First-principles data

Formula; Space group; Case; Functional; Remark; Result
Al2Ti; Cmmm; random substitution of titanium by aluminum, Ti-site fraction 19%, overall site fraction 6.2/100; r2SCAN on PBEsol geometries; -; "approx. Ti share of PDOS(E_F) 85 %; approx. Al share of PDOS(E_F) 15 %"
Si2Ti; Fddd; disorder due to antisite defects, chemical long-range order 0.51 on a scale from 0 for random to 1 for ordered; r2SCAN on PBEsol geometries; "the lattice partly rebuilt itself on relaxing; a cell changed shape, which a film might not allow; not fully relaxed"; "approx. Ti share of PDOS(E_F) 80 %; approx. Si share of PDOS(E_F) 20 %"
Al3Ir; P63/mmc; antisite disorder, long-range order parameter 0.75, where 1 is ordered and 0 random; r2SCAN on PBEsol geometries; "the perfect host distorts too; the lattice partly rebuilt itself on relaxing"; "approx. Al share of PDOS(E_F) 31 %; approx. Ir share of PDOS(E_F) 69 %"
NTa; Fm-3m; random substitution of nitrogen by hydrogen, N-site fraction 6%, overall site fraction 2.9/100; r2SCAN on PBEsol geometries; the perfect host distorts too; "approx. Ta share of PDOS(E_F) 88 %; approx. N share of PDOS(E_F) 12 %; approx. H share of PDOS(E_F) 0.0 %"
Mo2N; I41/amd; random substitution of nitrogen by carbon, N-site fraction 9%, overall site fraction 3.1/100; r2SCAN on PBEsol geometries; "the perfect host distorts too; even the perfect host changes shape in PBEsol, so it may not keep this structure"; "approx. Mo share of PDOS(E_F) 96 %; approx. N share of PDOS(E_F) 4 %; approx. C share of PDOS(E_F) 0.0 %"
Pd2Si; P-62m; random substitution of silicon by palladium, Si-site fraction 17%, overall site fraction 5.8/100; r2SCAN on PBEsol geometries; many defects may have changed form on relaxing; "approx. Si share of PDOS(E_F) 9 %; approx. Pd share of PDOS(E_F) 91 %"
Re2Al; I4/mmm; randomly placed Re vacancies, 6.2 per 100 lattice sites, or 9% of the Re sites; r2SCAN on PBEsol geometries; -; "approx. Al share of PDOS(E_F) 2 %; approx. Re share of PDOS(E_F) 98 %"
Ru; P63/mmc; nitrogen atoms inserted at random interstitial positions, 3.1 for every 100 atomic sites of the perfect crystal; r2SCAN on PBEsol geometries; -; "approx. Ru share of PDOS(E_F) 100 %; approx. N share of PDOS(E_F) 0.0 %"
Cu; Fm-3m; nitrogen atoms inserted at random interstitial positions, 5.8 for every 100 atomic sites of the perfect crystal; r2SCAN on PBEsol geometries; -; "approx. Cu share of PDOS(E_F) 93 %; approx. N share of PDOS(E_F) 7 %"
a-Ru80P20; -; liquid-quenched; r2SCAN on PBEsol geometries; a learned potential made the glass; "estimated proportion of the projected density of states (PDOS) at E_F due to Ru 99 %; estimated proportion of the projected density of states (PDOS) at E_F due to P 1 %"
IrSi; Pnma; vacancies created by randomly removing Ir atoms, Ir-site fraction 6%, overall site fraction 3.0/100; r2SCAN on PBEsol geometries; -; "approx. Si share of PDOS(E_F) 10 %; approx. Ir share of PDOS(E_F) 90 %"
a-Mo65O35; -; liquid-quenched; r2SCAN on PBEsol geometries; a learned potential made the glass; "estimated proportion of the projected density of states (PDOS) at E_F due to Mo 94 %; estimated proportion of the projected density of states (PDOS) at E_F due to O 6 %"
NZr; Fm-3m; random substitution of nitrogen by hydrogen, N-site fraction 24%, overall site fraction 12.0/100; r2SCAN on PBEsol geometries; -; "approx. Zr share of PDOS(E_F) 87 %; approx. N share of PDOS(E_F) 13 %; approx. H share of PDOS(E_F) 0.0 %"
CoSi2; Fm-3m; randomly placed B atoms on Si sites, 5.8 per 100 lattice sites, or 9% of the Si sites; r2SCAN on PBEsol geometries; many defects may have changed form on relaxing; "approx. Co share of PDOS(E_F) 80 %; approx. Si share of PDOS(E_F) 18 %; approx. B share of PDOS(E_F) 2 %"
CoSi; P213; random substitution of silicon by phosphorus, Si-site fraction 6%, overall site fraction 3.1/100; r2SCAN on PBEsol geometries; -; "approx. Co share of PDOS(E_F) 94 %; approx. Si share of PDOS(E_F) 5 %; approx. P share of PDOS(E_F) 1 %"
AlTi; P4/mmm; oxygen atoms inserted at random interstitial positions, 11.8 for every 100 atomic sites of the perfect crystal; r2SCAN on PBEsol geometries; -; "approx. Ti share of PDOS(E_F) 96 %; approx. Al share of PDOS(E_F) 2 %; approx. O share of PDOS(E_F) 2 %"
amorphous Ta30Si45N25; -; melt-quenched; r2SCAN on PBEsol geometries; a learned potential made the glass; "estimated proportion of the projected density of states (PDOS) at E_F due to Ta 76 %; estimated proportion of the projected density of states (PDOS) at E_F due to Si 16 %; estimated proportion of the projected density of states (PDOS) at E_F due to N 8 %"
NiSi2; Fm-3m; hydrogen atoms inserted at random interstitial positions, 12.1 for every 100 atomic sites of the perfect crystal; r2SCAN on PBEsol geometries; "many defects may have changed form on relaxing; not fully relaxed"; "approx. Ni share of PDOS(E_F) 66 %; approx. Si share of PDOS(E_F) 33 %; approx. H share of PDOS(E_F) 1 %"
NiSi; Pnma; random substitution of nickel by platinum, Ni-site fraction 12%, overall site fraction 6.2/100; r2SCAN on PBEsol geometries; -; "approx. Ni share of PDOS(E_F) 74 %; approx. Si share of PDOS(E_F) 19 %; approx. Pt share of PDOS(E_F) 7 %"
Al3Zr; I4/mmm; vacancies created by randomly removing Al atoms, D0₂₃-type, 5.8 in every 100 lattice sites, corresponding to 8% of the aluminum sites; r2SCAN on PBEsol geometries; -; "approx. Zr share of PDOS(E_F) 77 %; approx. Al share of PDOS(E_F) 23 %"
Ti; P63/mmc; boron atoms inserted at random interstitial positions, 6.2 for every 100 atomic sites of the perfect crystal; r2SCAN on PBEsol geometries; -; "approx. Ti share of PDOS(E_F) 99 %; approx. B share of PDOS(E_F) 1 %"
RuSi; Pm-3m; disorder due to antisite defects, chemical long-range order 0.75 on a scale from 0 for random to 1 for ordered; r2SCAN on PBEsol geometries; "the lattice partly rebuilt itself on relaxing; a cell changed shape, which a film might not allow; not fully relaxed"; "approx. Si share of PDOS(E_F) 10 %; approx. Ru share of PDOS(E_F) 90 %"
RhSi; P213; vacancies created by randomly removing Rh atoms, Rh-site fraction 12%, overall site fraction 6.2/100; r2SCAN on PBEsol geometries; -; "approx. Si share of PDOS(E_F) 16 %; approx. Rh share of PDOS(E_F) 84 %"
SiTi; Pnma; vacancies created by randomly removing Ti atoms, Ti-site fraction 6%, overall site fraction 3.1/100; r2SCAN on PBEsol geometries; -; "approx. Ti share of PDOS(E_F) 93 %; approx. Si share of PDOS(E_F) 7 %"
NTi; Fm-3m; random substitution of nitrogen by carbon, N-site fraction 24%, overall site fraction 12.0/100; r2SCAN on PBEsol geometries; -; "approx. Ti share of PDOS(E_F) 89 %; approx. N share of PDOS(E_F) 9 %; approx. C share of PDOS(E_F) 2 %"
ZrSi2; Cmcm; antisite disorder, long-range order parameter 0.89, where 1 is ordered and 0 random; r2SCAN on PBEsol geometries; -; "approx. Zr share of PDOS(E_F) 69 %; approx. Si share of PDOS(E_F) 31 %"
Si2W; I4/mmm; random substitution of silicon by carbon, Si-site fraction 18%, overall site fraction 12.2/100; r2SCAN on PBEsol geometries; "the lattice partly rebuilt itself on relaxing; a cell changed shape, which a film might not allow; some light atoms bonded to each other"; "approx. W share of PDOS(E_F) 82 %; approx. Si share of PDOS(E_F) 12 %; approx. C share of PDOS(E_F) 5 %"
Ni2Si; Pnma; randomly placed Si vacancies, 3.1 per 100 lattice sites, or 9% of the Si sites; r2SCAN on PBEsol geometries; -; "approx. Si share of PDOS(E_F) 6 %; approx. Ni share of PDOS(E_F) 94 %"
a-AuAl2; -; liquid-quenched; r2SCAN on PBEsol geometries; a learned potential made the glass; "estimated proportion of the projected density of states (PDOS) at E_F due to Au 59 %; estimated proportion of the projected density of states (PDOS) at E_F due to Al 41 %"
Si3W5; I4/mcm; vacancies created by randomly removing Si atoms, Si-site fraction 17%, overall site fraction 6.2/100; r2SCAN on PBEsol geometries; -; "approx. Si share of PDOS(E_F) 2 %; approx. W share of PDOS(E_F) 98 %"
Al3Os2; I4/mmm; random substitution of aluminum by osmium, defect concentration 10% on the Al sublattice, 6.0 per 100 sites overall, FM starting configuration; GGA-PBEsol; -; "approx. Al share of PDOS(E_F) 3 %; approx. Os share of PDOS(E_F) 97 %"
RhAl; Pm-3m; randomly placed Al vacancies, 11.8 per 100 lattice sites, or 24% of the Al sites; r2SCAN on PBEsol geometries; -; "approx. Rh share of PDOS(E_F) 97 %; approx. Al share of PDOS(E_F) 3 %"